| Compound | Space group | Functional | Magnetic moment [μB/atom] |
|---|---|---|---|
| In7 O32 V8 Zr1 | C2/m | GGA-PBEsol | 0.02 |